Simulation summary

Rh2CoNiTi2Al2 (Cmmm); r²SCAN+rVV10 (remark: doubtful: it includes the strain energy of another functional's geometry); formation energy: -0.74 eV atom⁻¹
Ti2TaNbO8 (Immm); MACE-MPA-0 (machine-learned potential); modulus of rigidity (Hill average): 78.01 GPa; VRH Young's modulus: 206.6 GPa; highest Γ-point phonon frequency of the simulation cell: 609.0 1/cm; excess enthalpy over a mechanical mixture of Cmmm TiTaO4 and Cmmm TiNbO4: -3.737 meV/atom; polycrystalline Poisson's ratio ν (Hill average): 0.324; speed of sound (longitudinal, polycrystalline): 7.071 km/s